formula, symmetry, method, result
Al5Nb3O12, Cmcm, r2SCAN+rVV10, incompressibility 181 GPa
Y4CON2, R-3m, r2SCAN, heat of formation -1.90 eV/atom
NiYH3, Cmcm, r2SCAN, theoretical density 5.38 g cm⁻³; ΔE vs. competing phases 5 meV per atom; atomization energy per atom 3.72 eV/atom; electronic density of states at the Fermi level N(E_F) 0.18 per eV per atom
Hg2CsCl5(001) surface, P21/m, r2SCAN+rVV10, IP 7.00 eV